Computed values

Within DFT-PBEsol, CaCuBi [P4/nmm] is found to have a cell volume per atom of 23.6 Å3/atom.
Within PET-MAD-S 1.6+D3(BJ) (machine-learned potential), Hg2PbTe3 [No. 36] is found to have a cell volume per atom of 38.1 Å3/atom.